Pd8Te, (110)-cut slab, about 12 Å thick, with Ni for the outermost Pd by DFT (PBEsol) → density of states within about 0.2 eV of the Fermi level 1.224 states/eV per atom, spin polarisation near the Fermi level -30.01 %, largest spin moment on one atom 0.469 μB
perovskite IrSrO3 (Pnma), (100) facet, 8.4 Å film by HSE06 hybrid DFT (remark: doubtful: the cells may differ in a second way, such as a distortion that only some of them made, so their differences needn't come from the stated change) → density of states within about 0.2 eV of the Fermi level 0.239 states/eV per atom
monoclinic ZrSc5Sb6 (C2/m), (010) facet, 18.4 Å film by r2SCAN meta-GGA → density of states within about 0.2 eV of the Fermi level 0.299 states/eV per atom
monoclinic Ga2Pd6Sc (C2/m), (100) facet, 7.6 Å film by r2SCAN meta-GGA → density of states within about 0.2 eV of the Fermi level 0.485 states/eV per atom
cubic InCuCoSc (F-43m), (110) facet, 4.4 Å film by r2SCAN meta-GGA → density of states within about 0.2 eV of the Fermi level 0.671 states/eV per atom, spin polarisation near the Fermi level -12.64 %, largest spin moment on one atom 0.319 μB
hexagonal InZrSc (P6_3/mmc), (10-10) facet, 17.3 Å film by rev-vdW-DF2 (remark: doubtful: the cells may differ in a second way, such as a distortion that only some of them made, so their differences needn't come from the stated change) → density of states within about 0.2 eV of the Fermi level 1.163 states/eV per atom
CoPt2Ni3 (Cm), (010) surface, 3.9 Å film by r²SCAN+rVV10 → density of states within about 0.2 eV of the Fermi level 0.759 states/eV per atom, spin polarisation near the Fermi level -47.63 %, largest spin moment on one atom 2.224 μB
monoclinic ordered Ta0.5Nb0.5Ge2 (C2/m), (110) facet, 9.4 Å film by HSE12+SOC → density of states within about 0.2 eV of the Fermi level 0.378 states/eV per atom
tetragonal Al5W2 (P4/mbm), (100) facet, 18.2 Å film by vdW-DF-cx → density of states within about 0.2 eV of the Fermi level 0.490 states/eV per atom
Ru4RhAl5, (110) film, about 9 Å thick ({310} on the underlying cubic axes), with In for the outermost Al by vdW-DF3-opt1 → density of states within about 0.2 eV of the Fermi level 0.856 states/eV per atom
tetragonal TiZrSi (P4/nmm) by BEEF-vdW → density of states within about 0.2 eV of the Fermi level 0.886 states/eV per atom
hexagonal GaIn2Mg3Ca3 (P-62m), (10-10) facet, 20.6 Å film by r²SCAN+D3(BJ)-ATM (remark: doubtful) → density of states within about 0.2 eV of the Fermi level 0.534 states/eV per atom
tetragonal In4Cu (P4/nbm) by HSEsol → density of states within about 0.2 eV of the Fermi level 0.353 states/eV per atom
TaPd2, (001) film, about 12 Å thick, with Ag for the outermost Pd by HSE06 hybrid DFT → density of states within about 0.2 eV of the Fermi level 0.815 states/eV per atom
tetragonal Ti3HfC2N2 (P4mm), (110) facet, 6.5 Å film by HISS → density of states within about 0.2 eV of the Fermi level 0.212 states/eV per atom
Nb2IrS6 (C2/m), sheet, 2 layers by rev-vdW-DF2 → density of states within about 0.2 eV of the Fermi level 0.162 states/eV per atom
CrP4 (C2/c), (001) surface, 5.3 Å film by HSE06 hybrid DFT → density of states within about 0.2 eV of the Fermi level 0.224 states/eV per atom
Sc3GaO (P63/mmc), (10-10) surface, 5.3 Å film by HSEsol (remark: doubtful) → density of states within about 0.2 eV of the Fermi level 0.371 states/eV per atom
orthorhombic NiPdGeSi (Pmn2_1), (100) facet, 5.0 Å film by r2SCAN meta-GGA (remark: doubtful: the average over energy may be far from the value at the Fermi level itself, and can even change the other way) → density of states within about 0.2 eV of the Fermi level 0.361 states/eV per atom
MnRuNiAl (F-43m), (110) surface, 8.2 Å film by DFT-LDA → density of states within about 0.2 eV of the Fermi level 1.009 states/eV per atom, spin polarisation near the Fermi level 33.20 %, largest spin moment on one atom 3.459 μB
Co3Pd3Ni (R3m), (11-20) surface, 5.2 Å film by r2SCAN meta-GGA → density of states within about 0.2 eV of the Fermi level 0.687 states/eV per atom, spin polarisation near the Fermi level -51.98 %, largest spin moment on one atom 2.171 μB
Ti2TaMo3 (P3m1), (11-20) surface, 9.1 Å film by r2SCAN meta-GGA → density of states within about 0.2 eV of the Fermi level 1.053 states/eV per atom
Ag3Au4La2, (001)-cut slab, about 7 Å thick (on the ordered crystal's own axes), with Pt for the outermost Au by DFT (PBEsol) (remark: doubtful) → density of states within about 0.2 eV of the Fermi level 0.517 states/eV per atom
TiMo8 (C2/m), (100) surface, 12.0 Å film by SG4 → density of states within about 0.2 eV of the Fermi level 0.647 states/eV per atom